Calculated properties

crystal & space group & system & method & RPBE-calculated oxygen adsorption energy ΔE_O* [eV] \\
\hline
monoclinic Mg$_{3}$Ag$_{6}$In & No. 11 & (010) surface plane & RPBE & -0.30 \\